DFT results

compound	symmetry	system	functional	remark	substitution energy [eV]
AlCr2VB4	Pmmm, No. 47	Zr atom occupying a vanadium lattice site, 1/4 substitution	TM	doubtful: it includes the strain energy of another functional's geometry	0.98